First-principles data

Formula	Symmetry	Case	Theory	Result
ordered Ga0.5Al0.5P	#160	CB electrons	HSE06 with spin–orbit coupling	highest power factor over relaxation time (with a coefficient of at least 100 microvolt per K, 600 K) 32 ×10¹⁰ W/(m K² s)
SrNbSbO6	#163	-	r2SCAN	mean longitudinal polar phonon 62 meV
Rb2AgAsS4	#2	-	r2SCAN+rVV10	highest phonon frequency 434 cm-1; highest longitudinal phonon frequency at gamma 434 cm-1; mean phonon frequency 163 cm-1; Debye temperature of the mean phonon frequency 313 K; widest phonon gap 97 cm-1; zero point energy 30.4 meV/atom
sodalite-type Ca4Al6O12Te	-	for T = 300 K	r2SCAN	lattice thermal conductivity 2.4 W/(m K); isotopically pure lattice thermal conductivity 2.7 W/(m K); lattice thermal conductivity in 100 nm grains 2.1 W/(m K); lattice thermal diffusivity 1.4 mm²/s; isochoric heat capacity 1.76 MJ/(m³ K); heat capacity weighted anharmonic linewidth percent of frequency 3.0
Ca2GeO4	#14	for T = 300 K	r2SCAN	cubic forces at classical thermal displacements percent of harmonic 16; four phonon percent of heat carrying phonons scattering 17; tunnelling percent of conductivity 34
MgMnGe2O6	#15	for T = 300 K	r2SCAN+U	frequency below which heat is carried in 100 nm grains (50%) 89 cm-1; frequency below which heat is carried in 100 nm grains (90%) 251 cm-1
stannite-type Cu2MgSnS4	-	for T = 300 K	r2SCAN	lattice thermal conductivity 5.8 W/(m K); isotopically pure lattice thermal conductivity 5.9 W/(m K); lattice thermal conductivity in 100 nm grains 2.6 W/(m K); lattice thermal diffusivity 3.2 mm²/s; isochoric heat capacity 1.82 MJ/(m³ K); heat capacity weighted anharmonic linewidth percent of frequency 3.4
CrPSe4	#12	-	r2SCAN+rVV10	rms displacement along one axis at 298 K (Cr) 0.097 Å; rms displacement along one axis at 298 K (P) 0.099 Å; rms displacement along one axis at 298 K (Se) 0.111 Å
Cs2PoBr6	#225	CB electrons	HSE06 with spin–orbit coupling	highest power factor over relaxation time (300 K) 12 ×10¹⁰ W/(m K² s); highest power factor over relaxation time (600 K) 17 ×10¹⁰ W/(m K² s); highest power factor over relaxation time (900 K) 17 ×10¹⁰ W/(m K² s)
KSn4(PO4)3	#161	-	r2SCAN	refractive indices for light polarised (across c) 1.816; refractive indices for light polarised (along c) 1.805
BiGa3(BO3)4	#155	-	r2SCAN	strongest infrared line 1222 cm-1; strongest infrared line's intensity 4954 km/mol; total infrared intensity 18598 km/mol; highest polar longitudinal frequency 1428 cm-1
SrBiO2Br	#63	for T = 300 K	r2SCAN	frequency below which heat is carried (50%) 51 cm-1; frequency below which heat is carried (90%) 353 cm-1